Computed values

DD-RSH-CAM predicts that Cl_S in 3R-moly disulfide (at the 3a Wyckoff position with 3 Mo nearest neighbours, average distance 2.40 Å) (remark: this method missed its lab check) has a transition level above valence band (+1/0) of 0.84 eV and a transition level below conduction band (+1/0) of 0.54 eV.
r2SCAN+rVV10 gives B adatom on a freestanding h-BN monolayer (remark: such values missed their lab check) a transition level above valence band (+1/0) of 1.40 eV, a transition level relative to the vacuum level (+1/0) of -4.64 eV, a transition level above valence band (0/-1) of 3.85 eV and a transition level relative to the vacuum level (0/-1) of -2.19 eV.